- Hg5Cu (space group P4/mmm, No. 123): TM volume 20.7 Å³/atom
- NaIn2I3 (space group Immm, No. 71), (010) plane strained biaxially by -1.5%: r2SCAN meta-GGA (remark: without LO-TO splitting) highest zone-center phonon 141 cm-1
- Na2TlBiI3Br3 (space group P1, No. 1): PBEsol+D3(BJ) (remark: doubtful: it includes the strain energy of another functional's geometry) energy of mixing from Na2TlBiI6 and Na2TlBiBr6 in the R3 structure 11.17 meV/atom
- Ti3V3Al2C4 (space group P-3m1, No. 164): r2SCAN meta-GGA resistivity from phonons at 300 K (in the basal plane) 17.71 μΩ cm, resistivity from phonons at 300 K (along c) 127.3 μΩ cm, electron-phonon coupling constant λ 0.200, electrons' mean free path at 300 K 10.14 nm
- ZrIrSi (space group Pnma, No. 62): DFT-LDA (remark: doubtful: the average over energy may be far from the value at the Fermi level itself, and can even change the other way) density of states within about 0.4 eV of the Fermi level 0.528 states/eV per atom
- ordered SrS0.75Se0.25 (space group P4/mmm, No. 123), at 0.5 gigapascals: r²SCAN+D4 volume 27.9 Å³/atom
- Cu4SnSiS6 (space group Cm, No. 8), (001) plane strained biaxially by -2.4%: PET-OMat-S (machine-learned potential) (remark: without LO-TO splitting) highest zone-center phonon 519 cm-1
- Al4NSb3 (space group I-42m, No. 121): HSE03+SOC computed band gap 0.42 eV
- Rh2SbAsSe2 (space group P2_1, No. 4): optB86b-vdW computed band gap 0.52 eV
- CaAl3Au4 (space group P4/mmm, No. 123): r2SCAN meta-GGA density of states within about 0.2 eV of the Fermi level 0.312 states/eV per atom
- ordered Zr0.5Ti0.5Te2 (space group P2/m, No. 10), (100) plane strained biaxially by +2.4%: r²SCAN+D3(BJ) longest distance from Te to its first shell of neighbours 2.900 Å, strain normal to the (100) plane -1.361 %
- SrRuGa (space group P4/nmm, No. 129): GGA-PBEsol formation energy -0.25 eV/atom
- VGeO4 (space group I-4, No. 82), -3% uniaxial deformation along [001]: r2SCAN meta-GGA largest spin moment on one atom 0.797 μB, energy relative to the unstrained cell 2.046 meV/atom, uniaxial stress, positive in tension -1.169 GPa
- WSe3 (space group Pm-3m, No. 221), (001) in-plane biaxial strain of +2.4%, no out-of-plane cell relaxation: GGA-PBEsol mean in-plane stress, positive in tension 4.167 GPa
- quartz (SiO2) (space group P3_221, No. 154), (0001) plane strained biaxially by +2%: r2SCAN meta-GGA lowest optical phonon at the zone centre (negative if imaginary) 118.3 cm⁻¹, mean lattice thermal conductivity at 300 K 4.839 W/(m K), lattice thermal conductivity across the c axis at 300 K 4.056 W/(m K), lattice thermal conductivity along the c axis at 300 K 6.405 W/(m K), mean lattice thermal conductivity at 300 K with a single isotope of each element 4.850 W/(m K) [lab value: unstrained SiO2 (quartz, P3121): thermal conductivity = 7.7 W/(m K) (at Earth-surface temperature), thermal conductivity = 11.1 W/(m K) (single crystal, along c, 311 K, natural mineral); unstrained SiO2 (α-quartz, P3121): thermal conductivity = 0.0621 W/(cm K), or 6.21 W/(m K) (single crystal, in the basal plane, 300 K)]
- wurtzite BN, under +0.75% shear between [11-20] and [1-100]: HSE06 hybrid DFT lowest optical phonon at the zone centre (negative if imaginary) 487.4 cm⁻¹